Relaxed structures from a DFT study of the aqueous cleavage of the Ge-Ge bond of GeH2(OH)-GeH3 (a cluster model of germanium) by water (helped by NH3); 3 further explicit waters

They can include metastable forms and fragments. Learned potentials proposed many of the starting structures.

The reactants' complex (2 Ge, 17 H, 1 N and 5 O atoms, singlet), relaxed in B3LYP-D4 in a continuum of water:
25
pbc="F F F"
O 0.654 0.61 0.239
Ge 1.043 -1.168 0.478
Ge -0.817 -2.194 1.675
O -1.993 0.901 -0.21
N 1.251 2.092 2.409
O -2.064 -1.17 -2.007
O -0.007 -0.317 -3.725
O 1.312 1.626 -2.168
H 0.888 1.165 1.062
H 1.242 -1.695 -0.953
H 2.37 -1.215 1.265
H -1.948 -2.589 0.707
H -0.344 -3.458 2.422
H -1.371 -1.187 2.703
H -2.445 0.668 0.615
H -1.024 0.836 0.002
H 0.98 3.071 2.287
H 2.25 2.09 2.631
H 0.765 1.755 3.244
H -1.805 -1.951 -1.495
H -2.096 -0.441 -1.338
H 0.472 0.362 -3.2
H -0.715 -0.64 -3.124
H 1.127 1.281 -1.255
H 2.275 1.571 -2.266

The products' complex (2 Ge, 17 H, 1 N and 5 O atoms, singlet), relaxed in B3LYP-D4 in a continuum of water:
25
pbc="F F F"
O 2.507 -0.072 0.418
Ge 2.221 0.221 -1.335
Ge -1.704 0.595 1.918
O -1.156 -2.749 0.339
N -0.082 3.122 -0.402
O -1.434 -1.067 -1.777
O 1.352 -2.378 1.342
O 0.516 0.755 -1.57
H -2.302 0.809 0.519
H 3.18 1.359 -1.702
H 2.339 -1.083 -2.131
H -2.077 1.786 2.82
H -2.277 -0.699 2.526
H -0.176 0.485 1.82
H -1.801 -2.453 1
H -1.279 -2.135 -0.432
H 0.302 3.17 0.545
H -1.093 3.245 -0.313
H 1.857 -3.162 1.081
H -1.278 -1.522 -2.618
H -0.712 -0.383 -1.713
H 2.082 -0.91 0.731
H 0.442 -2.523 0.974
H 0.272 3.939 -0.905
H 0.302 1.649 -1.135

An intermediate (2 Ge, 17 H, 1 N and 5 O atoms, singlet), relaxed in B3LYP-D4 in a continuum of water:
25
pbc="F F F"
O 1.759 -1.776 1.302
Ge 1.394 -0.358 -0.065
Ge 0.88 1.399 1.544
O -0.577 -1.827 2.548
N -1.853 1.092 -1.182
O -2.475 -0.811 0.847
O 0.974 -0.316 -3.934
O 0.774 0.975 -1.621
H 2.464 -1.5 1.907
H 0.314 -1.274 -0.661
H 2.807 -0.406 -0.681
H -0.636 1.69 1.588
H 1.581 2.72 1.149
H 1.329 1.038 2.979
H -0.506 -1.227 3.305
H 0.338 -1.823 2.127
H -2.371 0.856 -2.034
H -2.16 2.013 -0.856
H -2.06 0.382 -0.443
H -1.767 -1.173 1.441
H -2.922 -1.591 0.488
H 0.922 0.18 -3.064
H 1.327 -1.186 -3.697
H 1.258 1.814 -1.599
H -0.792 1.109 -1.387

An intermediate (2 Ge, 17 H, 1 N and 5 O atoms, singlet), relaxed in B3LYP-D4 in a continuum of water:
25
pbc="F F F"
O 1.05 -0.218 -1.642
Ge 0.843 -1.983 -1.306
Ge -1.826 1.197 -2.614
O 0.6 1.12 2.204
N -1.688 0.021 0.942
O 2.191 1.53 0.078
O -0.076 -2.164 0.241
O 1.314 -1.526 2.498
H 0.207 0.205 -1.986
H -0.052 -2.611 -2.375
H 2.261 -2.528 -1.128
H -2.092 2.656 -3.212
H -2.793 1.425 -1.346
H -2.958 0.486 -3.492
H 0.691 1.801 2.887
H 1.199 1.388 1.456
H -2.04 0.556 0.132
H -0.974 0.578 1.459
H -2.47 -0.211 1.563
H 1.788 0.896 -0.573
H 2.142 2.398 -0.351
H -1.217 -0.854 0.608
H 0.495 -2.009 1.038
H 1.128 -0.556 2.496
H 2.278 -1.598 2.424

An intermediate (2 Ge, 17 H, 1 N and 5 O atoms, singlet), relaxed in B3LYP-D4 in a continuum of water:
25
pbc="F F F"
O 1.417 1.275 -1.651
Ge 1.625 -0.532 -1.022
Ge -0.665 -1.348 -1.07
O -0.095 0.858 2.178
N 2.094 -2.819 -0.075
O 0.007 2.651 0.103
O -2.793 2.403 0.036
O -2.746 0.204 1.844
H 0.548 2.181 -0.602
H 2.249 -0.124 0.319
H 2.601 -1.05 -2.092
H -0.786 -2.51 -2.079
H -1.082 -1.882 0.315
H -1.647 -0.235 -1.487
H 1.01 1.296 -2.531
H 0.514 0.145 1.931
H 3.101 -2.909 0.08
H 1.82 -3.59 -0.69
H 1.639 -2.981 0.826
H 0.002 1.528 1.456
H 0.443 3.502 0.256
H -1.823 2.552 -0.005
H -2.88 1.636 0.642
H -2.774 -0.608 1.315
H -1.781 0.359 2.001
